DFT results

| Compound | System | Functional | Remark | Result |
|---|---|---|---|---|
| bare TiN(100) | reaction 2 C2H5S* → C4H10S* + S* at a full inhibitor layer of ethanethiol (bound by EtSH → C2H5S* + ½ H2; 5.0 per nm²), 1.78 nm² cell | optB88-vdW//r2SCAN+rVV10 | r2SCAN+rVV10 missed its lab check on layers' densities and losses | barrier height 1.37 eV |
| amorphous HfO2 with 6.7 OH per nm² | reaction O-[C4H12NSi]* + MoCl5 → O-MoCl4* + [C4H12NSi]Cl at a full inhibitor layer of bis(dimethylamino)dimethylsilane (bound by SiMe2(NMe2)2 + H* → SiC4H12N* + C2H7N; 1.7 per nm²), less one molecule per cell,, 1.19 nm² cell | HSE06-D3(BJ)//r2SCAN+rVV10 | not checked against measurements; its electronic state is in doubt; one patch of a glass that a learned potential made | transition-state energy relative to the adsorbed state 0.81 eV |
| Si(100)-(2×1), with one H on each dimer atom | reaction Si-H* + Ru(acac)2(CO)2 → Si-Ru(acac)(CO)2* + Hacac (Ru(acac)2(CO)2 = bis(acetylacetonato)dicarbonylruthenium), 2.36 nm² cell | HSE06-D3(BJ)//r2SCAN+rVV10 | r2SCAN+rVV10 missed its lab check on barriers; the saddle may be that of another motion | transition-state energy relative to the adsorbed state 1.55 eV; apparent activation energy relative to the separated reactants 0.85 eV |
| amorphous SiO2 after drying, with exposed, strained Si and a free OH coverage of 1.4 per nm² | reaction Mo(PhEt)2 → Mo(PhEt)* + PhEt (with further changes of bonds; Mo(PhEt)2 = bis(ethylbenzene)molybdenum), 1.45 nm² cell | optB88-vdW//r2SCAN+rVV10 | r2SCAN+rVV10 missed its lab check on barriers; a lower path may exist; a spin crossing wasn't calculated; one patch of a glass that a learned potential made; other bonds change too; the path was followed in a higher electronic state; the saddle may be that of another motion; the slab has a lower form | transition-state energy relative to the adsorbed state 1.08 eV; apparent activation energy relative to the separated reactants -0.29 eV |
| β-Si3N4(0001) with 6.0 OH and 6.0 NH per nm², carrying the product of Mo(cht)(CO)3 → Mo(cht)(CO)2* + CO | reaction Mo(cht)(CO)2* + H2 → Mo(cht)(CO)(H2)* + CO, 1.50 nm² cell | ωB97M-V//r2SCAN+rVV10 | not checked against measurements; a lower path may exist; the precursor's own reaction is doubtful; the slab has a lower form | transition-state energy relative to the adsorbed state 1.43 eV; apparent activation energy relative to the separated reactants 1.34 eV |
| bare amorphous Al2O3 | reaction Ru(tmm)(CO)3 → RuC7H6O3* (in which its C bonds to the surface's O; Ru(tmm)(CO)3 = tricarbonyl(trimethylenemethane)ruthenium), 1.11 nm² cell | r2SCAN+rVV10 | this method missed its lab check on barriers; one patch of a glass that a learned potential made; the adsorbed molecule has a nearly broken bond | transition-state energy relative to the adsorbed state 0.71 eV |
| Ru(0001), with a quarter layer of O in hcp hollows (2×2) | reaction HfCp(NMe2)3 → Hf(C5H5)(NMe2)2* + NMe2* (HfCp(NMe2)3 = (cyclopentadienyl)tris(dimethylamido)hafnium), 1.01 nm² cell | r2SCAN+rVV10 | this method missed its lab check on barriers; crowded by its periodic images; the adsorbed molecule has a nearly broken bond | transition-state energy relative to the adsorbed state 0.25 eV |